G0W0 from r²SCAN + r²SCAN relaxation energies gives a La_Si center in 3C-carborundum (remark: a lower state may be missing; less sure for a partly filled d or f shell; not converged with the cell's size; not checked against measurements) a trap level E_t − E_v (0/+) of 0.84 eV. DD-r²SCAN gives a Hf_Al center in alpha-aluminum(III) oxide (space group R-3c) (net spin 1 μB at charge 0 and 0 μB at charge -1) a trap level E_t − E_v (-/0) of 8.71 eV and a trap depth E_c − E_t (-/0) of 1.44 eV. DD-r²SCAN gives a Sb_Hf center in hafnon (hafnium(IV) silicate) (in its lowest form at each charge) (remark: not checked against measurements) a trap level E_t − E_v (-/+) of 4.21 eV, a pressure derivative of the (+1/-1) level position above the valence-band maximum of 51 meV/GPa and a pressure coefficient of E_C − ε(+1/-1) of -26 meV/GPa. HSE06 predicts that interstitial C in diamond cubic Si (space group Fd-3m) (remark: a charge may not be stable; a lower state may be missing; this method missed its lab check) has a trap level E_t − E_v (-/0) of 1.06 eV and a trap depth E_c − E_t (-/0) of 0.08 eV. As measured, Si (Fd-3m) has a defect level above the valence band of 1 eV (for C, acceptor (0/-), interstitial) and a defect level below the conduction band of 0.1 eV (for C, acceptor, interstitial carbon (split-interstitial)). HSE06 gives interstitial O in amorphous In-Ga-Zn oxide (In:Ga:Zn = 4:2:3) (at a site where it rests at charge 0 as a peroxide ion, with O bonded to Zn at 1.91 Å, In at 2.18 Å, and O bonded to In at 2.22 Å, In at 2.28 Å, In at 2.31 Å) (remark: a learned potential made the glass; not checked against measurements, and a related check on crystals missed; one site in one model) a trap level E_t − E_v (2-/0) of 1.06 eV. HSE06 predicts that a Fe_In center in ordered In0.125Al0.875N (space group Cm) (an ordered alloy) (remark: less sure for a partly filled d or f shell; the host's gap may be too narrow; this method missed its lab check) has a trap level E_t − E_v (0/+) of 0.33 eV, a trap depth E_c − E_t (0/+) of 4.22 eV, a trap level E_t − E_v (-/0) of 3.32 eV and a trap depth E_c − E_t (-/0) of 1.23 eV. r2SCAN predicts that the (Si_Hf + H_i) complex in m-hafnium(IV) oxide (in its lowest form at each charge) (remark: not checked against measurements) has a trap level E_t − E_v (-/+) of 2.65 eV, a pressure derivative of the (+1/-1) level position above the valence-band maximum of 20 meV/GPa and a pressure coefficient of E_C − ε(+1/-1) of -14 meV/GPa. r²SCAN with HSE06 band edges gives a Re_Si center in sinoite (disilicon dinitride oxide) (remark: spin-orbit coupling matters here, and is left out; less sure for a partly filled d or f shell; a charge may not be stable; an unsure finite-size correction; the carriers may be the host's own; the host's gap may be too narrow) a trap level E_t − E_v (4-/3-) of 6.37 eV and a trap depth E_c − E_t (4-/3-) of 0.25 eV. rev-vdW-DF2 gives a single Ti atom adsorbed on a suspended 2H-MoTe2 monolayer (remark: the same atoms are lower as another defect; such values missed their lab check) a trap level E_t − E_v (-/0) of 1.24 eV, a trap depth E_c − E_t (-/0) of -0.13 eV and a vacuum-referenced (0/-1) charge transition level of -3.84 eV. DD-r²SCAN predicts that a Cd_Si center in β-trisilicon tetranitride (net spin 2 μB at charge 0 and 1 μB at charge -1) (remark: the spin is unsure) has a trap level E_t − E_v (-/0) of 1.26 eV and a trap depth E_c − E_t (-/0) of 5.70 eV. HSE06 predicts that an Ir_In center in bixbyite diindium trioxide (space group Ia-3) (in its lowest form at each charge) (remark: not checked against measurements) has a trap level E_t − E_v (0/+) of 2.13 eV, a pressure derivative of the (+1/0) level position above the valence-band maximum of -1 meV/GPa and a pressure coefficient of E_C − ε(+1/0) of 38 meV/GPa. HSE06 gives N_O in amorphous In-Ga oxide (In:Ga = 1:2) (at an O site originally bonded to Ga at 1.86 Å, Ga at 1.87 Å, Ga at 2.06 Å) (remark: a learned potential made the glass; not checked against measurements, and a related check on crystals missed; one site in one model) a trap level E_t − E_v (-/+) of 1.78 eV. HSE06 + a hydrogenic model with r²SCAN's band mass gives a Hf_Zn center in ZnInGaO4 (IGZO) (space group R3m) (remark: spin-orbit coupling matters here, and is left out; less sure for a partly filled d or f shell; the host's gap may be too narrow) a trap level E_t − E_v (+/2+) of 2.93 eV, a trap depth E_c − E_t (+/2+) of 0.11 eV, a trap level E_t − E_v (0/+) of 3.01 eV and a trap depth E_c − E_t (0/+) of 0.03 eV. r²SCAN+rVV10 with HSE06 band edges + a hydrogenic model with r²SCAN's band mass predicts that Nb on W's site in 2H-WS2 (space group P63/mmc) (remark: less sure for a partly filled d or f shell; this method missed its lab check) has a trap level E_t − E_v (-/0) of 0.09 eV and a trap depth E_c − E_t (-/0) of 1.49 eV. DD-RSH-CAM predicts that a Ni_Ge center in ordered Ge0.25Si0.75 (space group P-4m2) (an ordered alloy) (remark: less sure for a partly filled d or f shell; this method missed its lab check) has a trap level E_t − E_v (-/0) of 0.41 eV and a trap depth E_c − E_t (-/0) of 0.49 eV. r²SCAN+rVV10 with HSE06 band edges + a hydrogenic model with r²SCAN's band mass gives a Cu_i center in tellurobismuthite (dibismuth tritelluride) (remark: a lower state may be missing; spin-orbit coupling matters here, and is left out; less sure for a partly filled d or f shell; this method missed its lab check) a trap level E_t − E_v (0/+) of 0.84 eV and a trap depth E_c − E_t (0/+) of 0.00 eV. dielectric-dependent range-separated hybrid r²SCAN predicts that a vacancy of As in free-standing monolayer arsenene (buckled honeycomb) (remark: such values missed their lab check) has a trap level E_t − E_v (-/0) of 2.07 eV, a trap depth E_c − E_t (-/0) of 1.02 eV and a vacuum-referenced (0/-1) charge transition level of -4.23 eV. dielectric-dependent range-separated hybrid r²SCAN gives Rh_W in free-standing monolayer 2H-WSe2 (remark: such values missed their lab check) a trap level E_t − E_v (-/0) of 1.63 eV, a trap depth E_c − E_t (-/0) of 0.95 eV, a vacuum-referenced (0/-1) charge transition level of -4.14 eV, a trap level E_t − E_v (2-/-) of 2.61 eV, a trap depth E_c − E_t (2-/-) of -0.03 eV and a vacuum-referenced (-1/-2) charge transition level of -3.16 eV. HSE06 predicts that Li on Ga's site next to N on O's site in beta-Ga2O3 (space group C2/m) (in its lowest form at each charge) (remark: not checked against measurements) has a trap level E_t − E_v (2+/3+) of 1.87 eV, a pressure derivative of the (+3/+2) level position above the valence-band maximum of -27 meV/GPa and a pressure coefficient of E_C − ε(+3/+2) of 73 meV/GPa. DD-RSH-CAM gives a W_i center in As2Se3 (diarsenic triselenide) (space group C2/m) (remark: a lower state may be missing; spin-orbit coupling matters here, and is left out; less sure for a partly filled d or f shell; this method missed its lab check) a trap level E_t − E_v (2+/4+) of 0.45 eV and a trap depth E_c − E_t (2+/4+) of 0.49 eV. r²SCAN with HSE06 band edges + a hydrogenic model with r²SCAN's band mass predicts that a B_Si center in beta-moly disilicide (space group P6222) (remark: an unsure finite-size correction; this method missed its lab check) has a trap level E_t − E_v (-/0) of 0.00 eV and a trap depth E_c − E_t (-/0) of 0.54 eV. DD-RSH-CAM gives an Au_Cd center in zincblende cadmium(II) telluride (space group F-43m) (remark: spin-orbit coupling matters here, and is left out; less sure for a partly filled d or f shell; this method missed its lab check) a trap level E_t − E_v (-/0) of 0.49 eV and a trap depth E_c − E_t (-/0) of 1.47 eV. In experiments on CdTe (F-43m), the defect level above the valence band is 263 meV, or 0.263 eV (for Au, acceptor on Cd site, 1s3/2 ground state). DD-RSH-CAM predicts that a C_Zr center in ordered Hf0.5Zr0.5O2 (space group P21) (an ordered alloy) (remark: a charge may not be stable; the carriers may be the host's own) has a trap level E_t − E_v (4-/3-) of 5.96 eV and a trap depth E_c − E_t (4-/3-) of 0.78 eV. r2SCAN gives an Ru atom dissolved interstitially in amorphous La2O3 (mean over cells' lowest sites) (remark: not checked against measurements; a learned potential made the glass) a trap level E_t − E_v (3+/4+) of 0.78 eV, a trap level E_t − E_v (2+/3+) of 1.80 eV, a trap level E_t − E_v (+/2+) of 2.39 eV and a trap level E_t − E_v (0/+) of 2.52 eV.